Compound, Space group, Case, Method, Remark, Defect formation enthalpy ΔH_f [eV]
Sn₆Ge₉Si, "Cm, #8", "neutral interstitial Sn, 32-atom cell, from the pure elements", SevenNet-0 (machine-learned potential), -, 1.20
La3Ni8Au, Cm, "neutral La vacancy (next to 3 Au, 1 La and 12 Ni), 36-atom cell, from the pure elements", r2SCAN+SOC, doubtful: it includes the strain energy of another functional's geometry, 1.28
In₄ZnCdO₈, "C2/m, #12", "neutral In vacancy (6-fold site), 28-atom cell, from the pure elements", PBEsol+D3(BJ), doubtful: it includes the strain energy of another functional's geometry, 8.96
Hf₄GeC₂Bi, "P6̄m2, #187", "neutral interstitial N atom, 32-atom cell, from the pure elements", PET-OMat-S (machine-learned potential), -, -0.32
AlGaSeS, "P3̄m1, #164", "neutral Ga-on-Al antisite, 32-atom cell, from the pure elements", rVV10, -, 0.32
FeV₃Ti₂, "R3̄m, #166", "neutral Ti vacancy, 24-atom cell, from the pure elements", r²SCAN, -, 4.91
Ag12GaSn3, P4/mmm, "neutral Ag vacancy (site 5 of 5), 32-atom cell, from the pure elements", PET-OMAD-S (machine-learned potential), -, 0.54
Ga₄Pt₅Ba₂, "Fmmm, #69", "neutral Ba vacancy, 33-atom cell, from the pure elements", HSE, doubtful: it includes the strain energy of another functional's geometry, 2.66